r²SCAN+rVV10 predicts that Pca2_1 HfO2:(La,Gd) with 3.12% La and 3.12% Gd on the cation sublattice and 1.56% charge-compensating V_O on the O sublattice (cell relaxed to zero stress, single Hf30LaGdO63 SQS, lowest-energy polarization inversion path found with no imposed uniformity, 32 f.u.) (remark: 4f levels left out) has a saddle-point volume per cation site of 33.29 Å^3 and a theoretical bandgap energy (at the transition state) of 4.13 eV.
CCSD(T)//ωB97X-D3(BJ) predicts that the homogeneous gas-phase protolytic reaction between Ga(C2H5)3 and HCl producing Ga(C2H5)2Cl and C2H6 has a ΔH_rxn at 298 K of -154.1 kJ/mol.